First-principles data

compound	symmetry	system	functional	remark	result
bond-breaking attack by aqueous HF, with H3PO4 present, on the Si–O bond of the low-k SiOCH model cluster Si(CH3)(OH)2–OSi(OH)3	-	3 additional explicit water molecules, 1 M preassociated etchant, associative pathway	ωB97M-V/C-PCM//B3LYP-D4	this method missed its lab check	Gibbs energy change ΔG for forming the prereaction complex from the separated reactants at 25 °C 22.9 kJ/mol; ΔG at 25 °C from the separated reactants to the first transition state (Si–F bond formation with hydrogen transfer) 72.6 kJ/mol; free energy of the adduct intermediate relative to the isolated reactants at 25 °C 58.6 kJ/mol; Gibbs free energy change from the separated reactants to the product complex at 25 °C 15.2 kJ/mol
InGaZnO4 (space group R3m) doped with 1.4×10²¹ cm⁻³ P on 11.1% of the Ga sites	-	Ga/Zn layer-ordered crystal, periodic neutral dopants on Cs sites, pristine r2SCAN cell, no SOC	r²SCAN	not checked against measurements; another form is close in energy, and other methods may prefer it	EF relative to the CB edge (undoped host, equal number of excess electrons, jellium countercharge) 1.888 eV
bare TiN(111), ending in Ti	-	etch step CH3F(g) → CH3 (on 3 Ti) + F (on 3 Ti) (CH3F breaking its C-F bond), 0.93 nm² cell	rev-vdW-DF2//r²SCAN+rVV10	not checked against measurements; its electronic state is in doubt; r2SCAN+rVV10's magnetism here may be an artefact	ΔE_ads before reaction (negative if bound) -0.42 eV; ΔE_rxn (separated reactants → product) -4.50 eV
Al(100) + 18.9 S/nm² (adsorbed on the bare surface)	-	reaction S(g) → S(surface), 1.27 nm^2 surface supercell	rev-vdW-DF2//r²SCAN+rVV10	r2SCAN+rVV10 missed its lab check; a rebuilt layer, which a real surface needn't reach	mean reaction energy between zero coverage and this coverage -5.07 eV
S diffusion along the Σ9 (114)[1-10] symmetric tilt grain boundary in bcc Mo	-	-	RPBE	the same calculation in r2SCAN missed its lab check; may depend on the cell's width	[22-1] diffusion activation energy, migration plus any defect formation 2.93 eV; activation energy in the easiest direction minus the bulk value -1.54 eV; lowest grain-boundary diffusion activation energy relative to bulk, including the segregation energy -4.09 eV
Hf0.5Zr0.5O2 (orthorhombic) between TiN(111) contacts	-	O atom (bonded to 1 Zr at 2.02 Å and 3 Ti at 2.07 to 2.12 Å; 2.9 Å from the defect's centre; 1.1 Å outside the electrode's outer plane that the polarization points towards) at Cl on O's site (1.6 Å into the orthorhombic Hf0.5Zr0.5O2 from the electrode's outer plane that the polarization points towards) in a stack	r²SCAN ΔSCF	atoms' shifts narrowly missed their lab check; one small model of the interface; includes a wider rearrangement of the stack; atoms move off their sites; the stack's own moments are left out; the oxide's binding energies are probably too high	O 1s BE (vs. EF, calibrated to one measured line) 531.31 eV
gaseous HfCl3(NiPr2)	-	name: trichloro(diisopropylamido)hafnium	binary-encounter-Bethe (BEB) theory on G0W0 levels//ωB97X-D3(BJ)	not checked against measurements	maximum total electron-impact ionization cross section 33.7 Å²; electron energy at the peak of the ionisation cross section 72 eV
the gas-phase ligand exchange SiF4 + AlI3 → SiF3I + AlFI2	-	-	r²SCAN-D4//ωB97X-D3(BJ)	not checked against measurements	ΔH of reaction at 298 K 45.6 kJ/mol
amorphous InGaZnO4 network	-	reaction Zn-O + CH3OH → Zn-OCH3 + H-O of one molecule with one Zn-O bond, at a representative 2.01 Å Zn–O bond, attacked Zn coordinated by 4 O, leaving O by 2 Zn and 2 In at 107°, 118° and 127° to the bond	PBE0-D3(BJ) on r²SCAN+rVV10 geometries	a learned potential made the glass	computed Eg(Γ) before the molecule arrives 3.42 eV
Ga-doped polar orthorhombic ZrO2 (Pca2₁) with Ga on 6.25% of cation sites and charge-compensating vacancies on 1.56% of O sites	-	(111) film, biaxial strain ε = -1%, one Zr30Ga2O63 quasirandom cell, lowest-lying unconstrained +P to −P path found, 32 f.u.	HSE06 on r²SCAN+rVV10 geometries	not checked against measurements; the polar phase is strongly distorted	polarization switching barrier 16.1 meV per formula unit
the aqueous equilibrium [Mn(H2O)6]³⁺ + C2H6O7P2²⁻ ⇌ [Mn(C2H6O7P2)(H2O)4]⁺ + 2 H2O	-	ligand, in any protonation state: 1-hydroxyethane-1,1-diphosphonate	r²SCAN-D4/SMD//B3LYP-D4 with no outer waters	the same calculation in ωB97M-V/SMD missed its lab check; the method's mean absolute error on like measurements is 10.1 log units	log stability constant (log₁₀ K) at 25 °C 30.7
the aqueous conversion of [Ce(C3H6NO3)(H2O)6]²⁺ (capped square antiprismatic, doublet, ligand bound by 1 alcohol OH, 1 amine N and 1 carboxyl O, protonated at coordinated alcohol O) to [Ce(C3H6NO3)(H2O)7]²⁺ (tricapped trigonal prismatic, doublet, ligand bound by 1 amine N and 1 carboxyl O, protonated at alcohol O)	-	balanced by liquid water; ligand, in any protonation state: L-serinate	r²SCAN-D4/SMD//B3LYP-D4 with no outer waters	not checked against measurements; Ce's f orbital was held fixed, which can move it by several kJ/mol	standard free energy change ΔG° at 25 °C 20.1 kJ/mol
BN	F-43m	C on B's site next to C on N's site, charge +1, spin 1/2, about Cs symmetry	PBEsol on HSE06 geometries	-	total spin-up minus spin-down population of the B atoms 0.14 electrons; total spin-up minus spin-down population of the C atoms 0.19 electrons; total spin-up minus spin-down population of the N atoms 0.66 electrons
an O vacancy near the interface of SiO2 on the polar faces of 4H-SiC	-	3.5 Å into the amorphous SiO2 from interface 1, the Si face, (0001), of 4H-SiC against SiO2, total charge 0, reaction: Si-Si + NH3 → Si-NH2 + H-Si	HSE	one path at one site in one model; the bonds that change differ from those named; not checked against measurements	ΔE = E_final − E_initial -0.37 eV
the gas-phase reaction Pt(CO)3(PH3) → Pt(CO)2(PH3) + CO	-	-	a collision-limit estimate on r²SCAN-D4//PBE0-D3(BJ)	not checked against measurements	log10 of the upper limit to the high-pressure-limit rate constant (s⁻¹) at 200 °C 9.2; log10 of the upper limit to the high-pressure-limit rate constant (s⁻¹) at 300 °C 10.8; log10 of the upper limit to the high-pressure-limit rate constant (s⁻¹) at 400 °C 11.9
α-Al2O3	R-3c	interstitial Cu, net spin 2 μB at charge +3 and 1 μB at charge +2	DD-r²SCAN	-	trap level Et − Ev (3+/2+) 1.69 eV; trap depth Ec − Et (3+/2+) 8.46 eV
gas-phase ligand exchange Ti(N(CH3)2)2Cl2 + SiH2Cl2 → Ti(N(CH3)2)Cl3 + SiH2ClN(CH3)2	-	-	ωB97X-D3(BJ)	-	S(TS) − ΣS(isolated starting reactants) at 298 K and 1 bar for step 2 of 2 on the singlet path -223.1 J/(mol K); vibrational zero-point term in H(TS) − H(separated reactants) for elementary step 2 of 2 along the singlet route 11.4 kJ/mol
scandium and phosphorus co-doped o-HfO2 (Pbcn), dopant contents 3.12% Sc and 3.12% P of cation sites	-	zero stress, one Hf30ScPO64 special quasirandom structure (SQS)	HSE06 on r²SCAN+rVV10 geometries	not checked against measurements	ΔE vs. Pca2_1 0.2 meV per formula unit
chlorinated monoclinic HfO2(-111) bearing 2.3 terminal Cl/nm² and 6.9 μ-Cl/nm²	-	one impact of a neutral 15 eV Ar atom, incident along the normal, aimed at a point 0.1 Å from the highest atom, which is Cl, on a line that passes 0.07 Å from Cl 2.1 Å above the top and 0.70 Å from Hf 0.2 Å below the top, slab at 0 K, depths below the host's highest atom, negative above it	r²SCAN molecular dynamics	the total energy wasn't well conserved; one trajectory, not a mean	projectile kinetic energy at 1.3 fs 15.01 eV; projectile kinetic energy at 8.9 fs 14.91 eV; projectile kinetic energy at 16.6 fs 13.83 eV; projectile kinetic energy at 26.1 fs 6.54 eV; projectile kinetic energy at 29.8 fs 3.06 eV; projectile kinetic energy at 64.9 fs 0.62 eV
amorphous SiO2 with 4.1 OH/nm²	-	band of the O-H stretch of weakly hydrogen-bonded OH bonded to Si (one mode per cell) at the reacting site before the step O-H* + O-Ru(C5H5)* → (O)2Ru* + CpH (earlier: RuCp2 binds at O-H and loses Cp as CpH), supercell cross-section 1.5 nm²	rev-vdW-DF2	one small patch, and a learned potential made the glass	average length of the stretching bonds 0.975 Å
Ir(111) surface with a 1/4 ML (2×2) oxygen overlayer in fcc hollow sites	-	surface Ir atom (bonded to 9 Ir, and to C of the adsorbate; 1.1 Å below the adsorbate-free surface's top heavy atom) beside intact adsorbed CoCp(CO)2, at a coverage of 0.98/nm²	r²SCAN ΔSCF on r²SCAN+rVV10 geometries	its lab check passed, but had no case like this; at best metastable, as a reacted form is lower; a bond of the surface opens	Ir 4f7/2 CLS relative to the substrate component 0.16 eV; Ir 4f7/2 initial-state shift vs. the substrate line -0.06 eV
O-transfer channel of the gas-phase IrH(CO)3 + N2O reaction leading to IrH(O)(CO)3 + N2	-	-	PBE0-D3(BJ)//ωB97X-D3(BJ)	the same calculation in ωB97M-V missed its lab check on transition metals' reaction enthalpies; a species has a lower, rearranged form	ΔH of reaction at 298 K -32.7 kJ/mol
a shorted capacitor of tetragonal (P4mm) PbTiO3 (001) between Pd(001) electrodes	-	16 cation planes thick, ending in TiO2 below and PbO above, fcc Pd strained to fit the film, abrupt single-domain model	r²SCAN+rVV10	not checked against measurements	top-electrode voltage at which both polarization states are equally stable (to first order) 0.69 V
Ca-substituted wurtzite ZnS (41.7% cation-site substitution)	-	zero stress, one Zn28Ca20S48 special quasirandom structure (SQS)	r²SCAN	not checked against measurements	kt² 18.8 %